Within PBEsol, BaSrLaTaO6 (Cm) is found to have a max. Γ phonon freq. (computed cell) of 768.8 cm-1.
Within HSE06, cubic barium zirconium ruthenium oxide (Ba2ZrRuO6) (Fm-3m) is found to have a density of states within about 0.4 eV of the Fermi energy of 0.023 states/eV per atom, a spin polarization near the Fermi level of -98.87 % and a maximum site-projected spin moment of 1.339 μB.
Within PET-OMAD-S (machine-learned potential), scandium-site titanium in monoclinic intermetallic Sc4Zr (C2/m) (substituted fraction x = 1/24) is found to have a substitutional energy of 0.28 eV.
Within r2SCAN, the (11-20) face of hexagonal iridium antimonide (IrSb) (P63/mmc) (thickness t = 8.0 Å) is found to have a vacuum work function of 5.04 eV.
A neutral Ir vacancy in CaYIr2Ga (C2) (35-atom cell) was studied in r2SCAN, where its maximum change in position of a host atom equals 0.138 Å.
Within LDA, Zn substituting for Au (next to 2 Br) in Au4FBr3 (Cmm2) (1 in 16) is found to have a calculated largest Eg near the Fermi energy of 0.818 eV and a calculated HOMO-LUMO gap of 0.000 eV.
a tetragonal intermetallic Ti8Ta(1 1 0) slab (I4/mmm) (thickness t = 18.4 Å) was studied in HSE06, where its calculated energy gap equals 0.00 eV.
The (0 1 0) face of monoclinic tribarium tungstate (Ba3WO6) (C2/m) (thickness t = 12.1 Å) was studied in HSE06, where its calculated energy gap equals 3.82 eV.
The (11-20) face of hexagonal scandium indium bismuth nitride (Sc4InBiN2) (P-6m2) (thickness t = 6.6 Å) was studied in HSE06, where its density of states within about 0.2 eV of the Fermi energy equals 0.541 states/eV per atom.
Within LDA, a neutral Cs vacancy (next to 4 As and 8 Cs) in Cs3As (P63cm) (24-atom cell, Cs-rich) (remark: doubtful: it includes the strain energy of another functional's geometry) is found to have a defect formation enthalpy ΔHf of 1.01 eV.
tetragonal intermetallic Sc3AuAl2 (P4/mmm) was studied in PET-OMat-S (machine-learned potential), where its Voigt–Reuss–Hill shear modulus equals 32.00 GPa, its E_VRH equals 84.85 GPa, its C11 equals 97.21 GPa, its C12 equals 78.33 GPa, its C13 equals 75.13 GPa and its C33 equals 84.80 GPa.
Within PBEsol, magnesium-site bismuth (4-fold site) in orthorhombic magnesium orthosilicate (Mg2SiO4) (Cmc21) (substituted fraction x = 1/20) is found to have a cell spin magnetic moment of 1 μB and a maximum site-projected spin moment of 0.096 μB.
Within r2SCAN, monoclinic intermetallic Au2Ag8Zn (C2/m) is found to have a ΔEf of -0.04 eV per atom.
Within r2SCAN, the (11-20) face of trigonal hafnium platinum oxide (HfPt2O6) (P-31m) (thickness t = 10.4 Å) is found to have a surface energy σ of 2.00 J/m2.
Within r2SCAN+D3(BJ), silicon-site thallium in a sheet of ScSiSe3 (substituted fraction x = 1/8) is found to have a substitutional energy of 2.14 eV.
Within TASK, Ta substituting for Zr (site 1 of 2) in Hf3Zr2Se6Te4 (P3m1) (1 in 6) is found to have a density of states within about 0.4 eV of the Fermi energy of 0.213 states/eV per atom.
Within r2SCAN, LiBaBi (P4/nmm) is found to have a directionally averaged hole effective mass (harmonic mean) of 0.180 mₑ.
Within PBEsol, orthorhombic intermetallic Sc3Ir2Cu (Cmmm) is found to have an elastic Debye temperature θD of 328.1 K.
Within rVV10, a two-dimensional crystal of rhombohedral Ti2PS2 (R-3m) (layer count 1) is found to have a vacuum work function of 5.73 eV.
Selenium-site phosphorus in hexagonal zirconium lead selenide (Zr5Pb3Se) (P63/mcm) (substituted fraction x = 1/4) was studied in MS1 (remark: doubtful: it includes the strain energy of another functional's geometry), where its substitutional energy equals -0.38 eV.
Measurements on bulk BaCrO4 (Pnma) find a band gap of 2.6 eV. Within r2SCAN, the (1 0 0) face of tetragonal barium chromate (BaCrO4) (I41/amd) (thickness t = 3.9 Å) is found to have a calculated lowest direct band-gap energy E_dir of 3.143 eV.
Cl substituting for O in La4O (R-3m) (1 in 7) was studied in PBEsol, where its lattice parameter a equals 7.292 Å, its c-axis lattice parameter equals 8.950 Å, its doped-site bond distance d_avg, averaged over the 6 nearest neighbours equals 2.817 Å and its atomic volume change ΔΩ/Ω0 equals 3.740 %.
tetragonal intermetallic Ti5NbCo4 (P4/mmm) was studied in PBEsol, where its net spin moment equals 0.20 μ_B/atom.
cubic intermetallic V15Al (Pm-3m) was studied in LDA, where its density of states within about 0.4 eV of the Fermi energy equals 1.450 states/eV per atom.